DFT results

Formula  Symmetry  Functional  Density of states within about 0.2 eV of the Fermi level [states/eV per atom]
trigonal InGaAsSb  #156  WC  0.111